Al (aluminium) (Fm-3m, no. 225), type A step (close-packed edge, {100}-type riser) between (111) terraces, unreconstructed, one layer high, from the vicinal (557) surface with terraces 13.9 Å wide
functional: LDA on rescaled PBEsol geometries
remark: the same calculation in r2SCAN+rVV10 missed its lab check
step formation energy per period: 245 meV
step formation energy per length: 86.8 meV/Å

TiClBr2⁺ + Cl + 2e⁻ channel in electron ionization of gaseous TiCl2Br2
functional: CCSD(T)//ωB97X-D3(BJ)
remark: not checked against measurements; some of this molecule's thresholds have a large triples correction
thermochemical threshold energy at 0 K: 12.60 eV

second transition state in the aqueous cleavage of the Si-O bond of Si(OSiH3)2(SiH3)-OSiH3 (a cluster model of silicon's native oxide) by acid hydrolysis with H3O⁺, 3 further explicit waters, etchant at 1 mol/L, associative path; at this point: Si-O breaks and H transfer
functional: ωB97M-V/SMD//B3LYP-D4
Si-O Wiberg bond order (bond to the leaving group): 0.23
intrinsic atomic orbital charge on the central Si: 1.47 e
intrinsic atomic orbital charge on the leaving O: -0.86 e

bare (111) face of platinum, reaction MoCl5 → MoCl4* + Cl*, 1.07 nm² cell, gas at 10 Pa
functional: transition-state theory on optB88-vdW//r²SCAN+rVV10
remark: r2SCAN+rVV10 missed its lab check on sticking probabilities; includes a change of the surface's moments; its electronic state is in doubt
Arrhenius activation energy of the reaction from the adsorbed state (250 °C): 0.15 eV
log10 of the rate constant of the reaction from the adsorbed state in s⁻¹ (250 °C): 11.4
log10 of the forward rate per site in s⁻¹, ignoring the reverse reaction (250 °C): 4.1

hydroxylated monoclinic ZrO2(-111), with 4.5 bridging OH per nm², band of the antisymmetric deformation of CH3 bonded to Si (6 modes per cell) at the reacting site after the step O-H* + SiMe3(NMe2) → O-SiMe3* + HNMe2, 1.3 nm² cell
functional: r²SCAN+rVV10
remark: such values missed their lab check in r2SCAN+rVV10; the product may have lower forms
harmonic wavenumber of the band's lowest mode: 1427 cm-1
harmonic wavenumber of the band's highest mode: 1461 cm-1

amorphous 5:1:6 indium-gallium-zinc oxide, In atom (bonded to 5 O; 3.93 Å from the defect) at an O vacancy holding two H (charge 0; as two H on metals; the missing O was bonded to 3 In; nearest metals In at 2.0 Å, In at 2.4 Å, In at 2.5 Å, In at 2.6 Å and In at 3.1 Å)
functional: r²SCAN
remark: not checked against measurements; a learned potential made the glass; includes a lasting rearrangement of the glass; with the core hole its sign may differ
initial-state In 1s binding-energy shift (relative to its element's mean in the defect-free film): -0.08 eV
initial-state In 1s binding-energy shift (relative to the same atom without the defect): -0.23 eV

amorphous In-Ga oxide (In:Ga = 1:1), O atom (bonded to 3 In and 1 Ga; 3.01 Å from the defect) at interstitial H (charge +1; as a hydroxyl; nearest metals Ga at 2.4 Å, In at 2.6 Å, In at 2.6 Å, In at 2.9 Å and In at 3.2 Å)
functional: r²SCAN
remark: not checked against measurements; a learned potential made the glass; without the cell's charged background, about 0.2 eV higher per unit of positive charge; with the core hole its sign may differ
initial-state O 1s binding-energy shift (relative to its element's mean in the defect-free film): 0.02 eV
initial-state O 1s binding-energy shift (relative to the same atom without the defect): 0.09 eV

Ti(OMe)4 adsorbed on bare Ge(100), with buckled dimers (p(2×2)), coverage 0.78 per nm², intact
functional: RPBE-D3//r²SCAN+rVV10
remark: the same calculation in r2SCAN+rVV10 missed its lab check; counts from the monomer, though the vapour can be largely dimers
adsorption energy (negative if bound): -0.86 eV

bare Ru(0001), ordered monolayer of the amine C12H27N (R-NH2 → RNH2*, R = dodecyl), 5.29 molecules per nm², 1 per cell
functional: rev-vdW-DF2
remark: this kind of calculation missed its lab check; such changes were mostly too negative
change in work function on coating: -3.20 eV

initially bare amorphous Al2O3 surface at an adsorbed HCl coverage of 5.4 nm⁻², removal of one surface atom as H2O(g), 1.11 nm² cell
functional: r²SCAN+rVV10
remark: not checked against measurements; a rebuilt layer, which a real surface needn't reach; an upper bound; one patch of a glass that a learned potential made
removal energy (at the easiest site found, with any ligands taken from the surface): 1.34 eV

amorphous 1:1:4 indium-gallium-zinc oxide, O atom (bonded to 1 Ga and 3 Zn at 1.78 to 2.38 Å), defect-free, quenched sample 3
functional: HSE06 on r²SCAN geometries
remark: such values missed their lab check; a learned potential made the glass
quadrupole coupling C_Q of ¹⁷O: -4.59 MHz

intermediate complex in the ligand exchange WOF4 + AlCl3 → WOClF3 + AlCl2F in the gas phase, singlet, with both the old and the new bonds
functional: ωB97M-V//ωB97X-D3(BJ)
remark: not checked against measurements
enthalpy at 298 K relative to the separated reactants: -105.8 kJ/mol